DFT results

Task: estimate the r2SCAN0 result for ordered AlP0.4As0.6 (Imm2, no. 44).
Answer: computed band gap 2.97 eV

Q: What does DD-RSH-CAM give for HfSnS4 (P-3m1)?
A: The computed band gap is 2.17 eV.